Computed values

O-vacancy defect near the interface of an amorphous La2O3 film on amorphous SiO2, d = 6.1 Å from interface 1 into a-La2O3, local coordination 4 × La by DFT-HSE06 (remark: one site in one model; the glass itself may hold the carrier; includes a wider rearrangement of the stack; not converged with the cell's size; this method missed its lab check) → thermodynamic transition level ε(+1/0) relative to the valence band maximum of amorphous La2O3 3.94 eV, (+1/0) charge transition level below the CBM of amorphous La2O3 0.78 eV, thermodynamic transition level ε(+1/0) relative to the valence band maximum of amorphous SiO2 6.10 eV, (+1/0) charge transition level below the CBM of amorphous SiO2 1.37 eV